Computed values

| crystal | space group | system | functional | enthalpy relative to hcp [meV atom⁻¹] |
|---|---|---|---|---|
| Cu | Fm-3m | at 9 GPa | SevenNet-l3i5 (machine-learned potential) | 0.230 |
| yttrium | R-3m | at 6 GPa | PET-MAD-S 1.6 (machine-learned potential) | 21.21 |